First-principles data

Ge3 O8 Si1 [P3_221], H interstitial (H_i), in the growth that favours it most; r2SCAN with HSE06 band edges; formation energy for EF in the middle of the band gap 0.46 eV
Ca3 Ge1 I8 [R-3m]; r2SCAN+rVV10; E_form -1.46 eV atom⁻¹
CeZn3 [Pnma], dilute As solute; r2SCAN (remark: it replaces Zn); ΔH_sol at saturation 1.16 eV; solute relaxation volume 6.2 Å³ per solute atom
Ba2Ge2Te5 [Pna21], interstitial H, in the growth that favours it most; r2SCAN+rVV10 with HSE06 band edges; formation energy for EF in the middle of the band gap 1.29 eV